DFT results

According to r²SCAN+rVV10, the etch step *NH2 + *NH → *N + NH3(g) (NH3 forming from NH2 and a neighbouring NH; once the site has reacted with 3 HBr) on ZrN(100) at zero adsorbate coverage (1.36 nm² cell) (remark: its electronic state is in doubt) has a N-H distance at the transition state (a bond that the reaction forms) of 1.32 Å, a N-H distance at the transition state (a bond that the reaction breaks) of 1.28 Å, a N-Zr distance at the transition state (a bond that the reaction breaks, shorter of two) of 2.28 Å, a N-Zr distance at the transition state (a bond that the reaction breaks, longer of two) of 2.83 Å and a lower bound on the transition state's imaginary frequency of 1320 cm-1.